DFT results

aqueous [TiO(C2H3O2)(H2O)4]⁺, distorted pentagonal bipyramidal, singlet, ligand bound by 2 carboxyl O; ligand, in any protonation state: acetate / B3LYP-D4/C-PCM with no outer waters / distance from the Ti center to the coordinated carboxyl oxygen 2.138 Å / Ti–O(oxo) bond distance 1.632 Å / d_min(Ti–OH2) 2.158 Å / Ti–H2O bond length (max) 2.308 Å
amorphous SiO2 with 4.1 OH per nm², reaction O-[C3H9Si]* + Hf(NO3)4 → O-Hf(NO3)3* + [C3H9Si]NO3 at a full inhibitor layer of (dimethylamino)trimethylsilane (bound by SiMe3(NMe2) + H* → SiC3H9* + C2H7N; 2.8 per nm²), less one molecule per cell,, 1.45 nm² cell / r2SCAN+rVV10 (remark: one patch of a glass that a learned potential made; the slab has a lower form) / shorter reacting Si–O bond distance at the saddle point 2.78 Å / longer reacting Si-O distance at the transition state 2.96 Å / shortest reacting Hf–O bond distance in the transition-state structure, of 3 2.16 Å / largest of 3 reacting Hf–O interatomic distances at the saddle point 2.27 Å